Calculated properties

- a-InGaZnO4 at a low density of 5.24 g/cm³, O atom (bonded to 1 In and 2 Zn; 3.17 Å from the defect) at interstitial H (charge +1; as a hydroxyl; nearest metals Zn at 2.4 Å, In at 2.6 Å, Zn at 2.6 Å, Zn at 2.8 Å and In at 2.9 Å): HSE06 on r²SCAN geometries (remark: such values missed their lab check; a learned potential made the glass) oxygen-17 quadrupolar coupling C_Q 5.44 MHz